[DFT-HSE06] TiV5W2 in I4/mmm, Ta_Ti defect, 1 in 4: substitution energy = -0.3 eV
[DFT (LDA)] fluorite-type PtSn2, Sb_Pt defect, 1 in 8 (remark: doubtful: it includes the strain energy of another functional's geometry): substitution energy = 2.9 eV
[DFT-PBEsol] ordered Sc3In0.25Al0.75 in P4/mmm, Tl_Al defect (site 2 of 2), 1 in 6: substitution energy = 0.1 eV
[SevenNet-l3i5+D3(BJ) (machine-learned potential)] strontium stannate (SrSnO3) in Cmcm, Bi_Sn defect, 1 in 6: substitution energy = 2.3 eV